{"formula": "diamond cubic silicon", "sg": "Fd-3m", "case": "Zn–vacancy complex (Zn_Si–V_Si), lowest-energy configuration for each charge state", "xc": "hybrid DFT (HSE06)", "remark": "the spin is unsure", "(-1/-2) charge transition level above the VBM at +1.5% hydrostatic volume change [eV]": 0.846, "thermodynamic transition level -1/-2 above the valence band edge for +2% biaxial strain on (001), in the most stable defect orientation [eV]": 0.611, "ε(-1/-2) − E_VBM for the lowest-energy orientation under [110] uniaxial stress at +1% strain [eV]": 0.934}